Within r²SCAN, EuAuSi [Imm2] is found to have a highest magnetic moment on any atom of 6.81 Bohr magnetons, a saturation magnetisation μ_0M_s of 1.29 T, an absolute DOS spin polarization at EF of 71 % and an E(lowest non-FM order) − E(FM) of 17 meV per magnetic atom.
Within r²SCAN, Ag4Ni5O10 [P3m1] is found to have a calculated density of 7.14 g/cm3, an energy above the lowest-energy combination of other phases of 42 meV per atom, an E_coh per atom of 4.10 eV per atom and a density of states at the Fermi level of 0.45 per eV per atom.
Within r²SCAN, CaCu2O2 [I41/amd] is found to have a bulk elastic modulus of 92 GPa.
Within r²SCAN, B2CoTa3 [Amm2, No. 38] is found to have a highest magnetic moment on any atom of 1.70 Bohr magnetons, a saturation magnetisation μ_0M_s of 0.00 T, an absolute DOS spin polarization at EF of 0.0 % and an E(lowest non-FM order) − E(FM) of -12 meV per magnetic atom.
CoCrLa2O6 [P-1, No. 2] was studied in r2SCAN+U, where its highest magnetic moment on any atom equals 2.99 Bohr magnetons and its saturation magnetisation μ_0M_s equals 0.69 T.
Within the RPA on formation and cohesion (on PBEsol's orbitals), AsCa2F [Pmmn, No. 59] is found to have a RPA atomization energy per atom of 3.91 eV per atom.
Within r²SCAN, AlCoO3 [R-3, No. 148] is found to have a calculated density of 5.22 g/cm3, an energy above the lowest-energy combination of other phases of 49 meV per atom and an E_coh per atom of 5.64 eV per atom.
Within r²SCAN, NbS2Sr [R-3m, No. 166] is found to have a formation energy of -1.5 eV per atom.
H5K3Pd [P4/mbm, No. 127] was studied in r²SCAN, where its calculated density equals 2.43 g/cm3, its energy above the lowest-energy combination of other phases equals 0 meV per atom and its E_coh per atom equals 2.38 eV per atom.
Pd2HgIn [P4/mmm] was studied in r²SCAN, where its calculated density equals 12.55 g/cm3, its energy above the lowest-energy combination of other phases equals 31 meV per atom, its E_coh per atom equals 3.17 eV per atom and its density of states at the Fermi level equals 0.34 per eV per atom.
Within r²SCAN, CoFePt [Imm2, No. 44] is found to have a formation energy of -0.2 eV per atom.
F3Y [P63/mmc, No. 194] was studied in r²SCAN, where its calculated density equals 5.25 g/cm3. Measurements on F3Y (Pnma) find a density of 5.07 g/cm³.